## GeSi2N4 [Pm], +1% biaxial strain in the (001) plane
GFN1-xTB (tight binding) results
computed Eg: 3.89 eV

## InH2F [P4/mmm], -1.5% biaxial strain in the (001) plane
rSCAN results
density of states within about 0.2 eV of the Fermi energy: 0.056 states/eV per atom

## tetragonal ordered Hf₀.₅Zr₀.₂₅Ti₀.₂₅Se₂ [I-42m, no. 121]
rSCAN results
remark: doubtful: it includes the strain energy of another functional's geometry
E_f: -1.18 eV per atom

## cubic Sr₂SnPbO₆ [Fm-3m, no. 225]
MACE-MPA-0+D3(BJ) (machine-learned potential) results
remark: without LO-TO splitting
highest optical phonon frequency at Γ: 771 cm⁻¹